Simulation summary

CsTiSe$_2$ (space group C2/c), -3% equibiaxial strain in (100)
functional: PBEsol+SOC
net magnetic moment: 0.25 μB/atom

TaV$_2$Ni$_6$Mg$_3$ (space group Cmmm)
functional: r²SCAN
bulk modulus: 135 GPa

NpCr2Ge2 (space group I4/mmm)
functional: HSE06
density of states within about 0.2 eV of the Fermi level: 0.620 states/eV per atom
spin polarisation near the Fermi level: 64.24 %
largest spin moment on one atom: 3.513 μB

AuIn2 (space group Fm-3m), -0.75% uniaxial strain along [111]
functional: HISS
density of states within about 0.2 eV of the Fermi level: 0.293 states/eV per atom
mean Fermi velocity: 14.16 10⁵ m/s

Pd$_5$Ag$_2$Se (space group I4mm)
functional: r²SCAN
calculated band gap: 0.00 eV

C$_2$H$_8$BrN (space group C2/m), fixed C$_2$H$_8$IN cell
functional: rVV10
remark: doubtful
hole mass (harmonic mean over directions): 6.430 m_e

Rb$_2$LiCrH$_6$ (space group P$\bar{3}$m1)
functional: HSE06
net magnetic moment: 0.30 μB/atom

WNi$_7$ (space group P$\bar{6}$m2), [1$\bar{1}$00] axis strained uniaxially by -3%
functional: SOGGA11
volume: 12.0 Å³/atom

ZrFe6P4 (space group P-6m2)
functional: r²SCAN
density of states within about 0.4 eV of the Fermi level: 0.580 states/eV per atom

MgHg$_5$Se$_6$ (space group R3)
functional: PBEsol
calculated band gap: 0.00 eV

Y$_4$BSeS$_2$ (space group P2/m)
functional: HISS
calculated band gap: 0.00 eV

MgV$_2$O$_2$F$_8$ (space group C2/m), at 1 GPa
functional: HSE06+D3
volume: 13.7 Å³/atom